DFT results

At the r2SCAN+rVV10 shifted to the HSE06 gap level, CsTlRuBr6 in No. 149 shows a no(589 nm) of 0.37 and a real part of the refractive index for E ∥ c at 589 nm of 2.03.
According to r2SCAN shifted to the HSE06 gap, BaGa2B2O7 in No. 63 has a n (E ∥ a, λ = 589 nm) of 1.74, a RI at 589 nm (along b) of 1.75 and a real part of the refractive index for E ∥ c at 589 nm of 1.68.